[DFT (PBEsol)] Na3PaF8 [I4/mmm], Cd substituting for Na (site 1 of 2), 1 in 6: total spin moment per cell = 1 μ_B, maximum local spin moment = 0.401 μ_B
[DFT-LDA] MnS [I-4m2], neutral O interstitial, 32-atom cell: total spin moment per cell = 0.000 μ_B, maximum local spin moment = 4.376 μ_B
[AM05] spinel Na₂MoO₄, neutral molybdenum vacancy (V_Mo), 28-atom host supercell: total spin moment per cell = 6.001 μ_B, maximum local spin moment = 1.217 μ_B
[AM05] zinc-blende GaP [F-43m], neutral H interstitial, 32-atom cell (remark: doubtful: the moment doesn't fit the electron count, so bands are partly filled on this k-mesh): total spin moment per cell = 0.851 μ_B, maximum local spin moment = 0.127 μ_B
[TPSS] GaBSb₂ [P4̄m2], neutral native boron interstitial (Bᵢ), 32-atom host supercell: total spin moment per cell = 1 μ_B, maximum local spin moment = 0.131 μ_B
[PBE+rVV10L] tetragonal PbTiO₃, antimony atom occupying a titanium lattice site (Sb_Ti), +2% biaxial strain in the (001) plane, 1/8 doping (remark: doubtful): total spin moment per cell = 0.111 μ_B, maximum local spin moment = 0.033 μ_B
[DFT-LDA] MoSSe [P6̄m2], neutral molybdenum vacancy (V_Mo) (next to 6 S), 24-atom host supercell: total spin moment per cell = 0.000 μ_B, maximum local spin moment = 0.000 μ_B
[DFT (PBE)] InGaTe₂, mercury atom occupying a gallium lattice site (Hg_Ga) in a sheet, substituted fraction x = 1/9 (remark: doubtful: a missing or small moment may come from starting with too little spin, or none): total spin moment per cell = 0.000 μ_B, maximum local spin moment = 0.000 μ_B
[DFT (r2SCAN)] GeSi₃C₄ [P3m1], indium atom occupying a silicon lattice site (In_Si) (site 2 of 3), 16.7% In-doped (remark: doubtful): total spin moment per cell = 0.237 μ_B, maximum local spin moment = 0.082 μ_B
[DFT (PBEsol)] hexagonal BaI₂, tellurium atom occupying an iodine lattice site (Te_I) (11-fold site), 16.7% Te-doped: total spin moment per cell = 1 μ_B
[mBJ] Hf₃ZrO₈ [Pmm2], indium atom occupying a hafnium lattice site (In_Hf) (site 2 of 2), substituted fraction x = 1/6: total spin moment per cell = 1 μ_B, maximum local spin moment = 0.245 μ_B
[DFT-LDA] Ga₂NAs [P4̄m2], neutral gallium on the arsenic site (Ga_As), 32-atom host supercell (remark: doubtful): total spin moment per cell = 0.000 μ_B
[DFT (PBE)] BaTiSi3O9 [P-6c2], neutral Ba interstitial, 28-atom cell: total spin moment per cell = 2 μ_B, maximum local spin moment = 0.818 μ_B
[PBE0+D4] In₂Ga₂SSe₃ [P3m1], arsenic atom occupying a sulfur lattice site (As_S), substituted fraction x = 1/4 (remark: doubtful): total spin moment per cell = 0.500 μ_B, maximum local spin moment = 0.115 μ_B
[WC] GeSi5N8 [Pm], neutral Si vacancy (site 4 of 5), 28-atom cell: total spin moment per cell = 3.998 μ_B, maximum local spin moment = 0.854 μ_B
[optB86b-vdW] Hf2ZrSe6 [R-3], neutral Hf vacancy, 36-atom cell (remark: doubtful): total spin moment per cell = 0.374 μ_B, maximum local spin moment = 0.029 μ_B
[PBE+D3(BJ)] Ga₄SeS₃ [P3m1], iodine atom occupying a selenium lattice site (I_Se), substituted fraction x = 1/4 (remark: doubtful: the moment doesn't fit the electron count, so bands are partly filled on this k-mesh): total spin moment per cell = 0.875 μ_B, maximum local spin moment = 0.054 μ_B
[DFT (PBEsol)] GaAlN₂ [C222], mercury atom occupying an aluminum lattice site (Hg_Al), in-plane biaxial strain of -1.5%, (110) orientation (pseudocubic {100}), 1-in-8 substitution (remark: doubtful: the moment doesn't fit the electron count, so bands are partly filled on this k-mesh): total spin moment per cell = 0.728 μ_B, maximum local spin moment = 0.082 μ_B
[DFT (r2SCAN)] AlBN₂ [Pmc2₁], cadmium atom occupying an aluminum lattice site (Cd_Al), substituted fraction x = 1/8: total spin moment per cell = 1 μ_B, maximum local spin moment = 0.188 μ_B
[PBE0] Ge₃Si₃N₈ [P6̄], oxygen atom occupying a nitrogen lattice site (O_N) (next to 3 Ge), 6.25% O-doped (remark: doubtful): total spin moment per cell = 0.000 μ_B, maximum local spin moment = 0.000 μ_B
[rev-vdW-DF2] 2H-MoS2 [P63/mmc], neutral Mo vacancy, 24-atom cell (remark: doubtful: the moment doesn't fit the electron count, so bands are partly filled on this k-mesh): total spin moment per cell = 1.872 μ_B, maximum local spin moment = 0.236 μ_B
[DFT (PBEsol)] spinel Co₃O₄, neutral cobalt vacancy (V_Co) (6-fold site), 28-atom host supercell (remark: not the ground state; doubtful: the moment doesn't fit the electron count, so bands are partly filled on this k-mesh): total spin moment per cell = 12.54 μ_B, maximum local spin moment = 2.323 μ_B
[PBE+D3(BJ)] In₄TeSeS₂ [P3m1], bismuth atom occupying a tellurium lattice site (Bi_Te), -1.5% biaxial strain in the (0001) plane (indexed on the ordered cell), 1 in 4 (remark: doubtful: the moment doesn't fit the electron count, so bands are partly filled on this k-mesh): total spin moment per cell = 0.673 μ_B, maximum local spin moment = 0.149 μ_B
[DFT (PBE)] CsLaZnTe₃ [Cmcm], neutral lanthanum vacancy (V_La), 36-atom host supercell (remark: doubtful: the moment doesn't fit the electron count, so bands are partly filled on this k-mesh): total spin moment per cell = 2.013 μ_B, maximum local spin moment = 0.213 μ_B